Q: What does GGA-PBEsol give for LaYO2 [R-3m] (remark: without LO-TO splitting)?
A: The highest optical phonon frequency at Γ is 567 cm-1.

Task: estimate the Stillinger-Weber (force field) result for CdZn2HgSeTe3 [Cm] (-1% biaxial strain in the (001) plane) (remark: without LO-TO splitting).
Answer: highest optical phonon frequency at Γ 293 cm-1

Q: What does HSE06 hybrid DFT give for V4W [R-3m] (remark: without LO-TO splitting)?
A: The highest optical phonon frequency at Γ is 259 cm-1.

Task: estimate the GGA-PBEsol result for Sr2BiSb2 [Immm] (at the lattice parameters of Ba2BiSb2) (remark: without LO-TO splitting).
Answer: highest optical phonon frequency at Γ 124 cm-1

Task: estimate the r2SCAN meta-GGA result for TiNbV4 [F-43m] (remark: without LO-TO splitting).
Answer: highest optical phonon frequency at Γ 331 cm-1

Q: What does GGA-PBEsol give for Li2Ag2TiS4 [C222] (remark: without LO-TO splitting)?
A: The highest optical phonon frequency at Γ is 425 cm-1.

Task: estimate the PET-OMat-S (machine-learned potential) result for Zr2TiRh3 [P4/mmm] (remark: without LO-TO splitting).
Answer: highest optical phonon frequency at Γ 235 cm-1

Task: estimate the HSE06 hybrid DFT result for AlPd2 [I4/mmm] (at the lattice parameters of AlAu2) (remark: without LO-TO splitting).
Answer: highest optical phonon frequency at Γ 187 cm-1

Q: What does r2SCAN meta-GGA give for Cd3STe2 [Imm2] (remark: without LO-TO splitting)?
A: The highest optical phonon frequency at Γ is 261 cm-1.

Q: What does GGA-PBEsol give for chalcopyrite-type CuPN2 (-2.4% biaxial (110) strain at constant perpendicular cell length) (remark: without LO-TO splitting)?
A: The highest optical phonon frequency at Γ is 1028 cm-1.

Task: estimate the MACE-MPA-0 (machine-learned potential) result for Cd2HgZn3Te6 [P3m1] (remark: without LO-TO splitting).
Answer: highest optical phonon frequency at Γ 171 cm-1

Q: What does GGA-PBEsol give for Sc2CuIn [P4/mmm] (remark: without LO-TO splitting)?
A: The highest optical phonon frequency at Γ is 233 cm-1.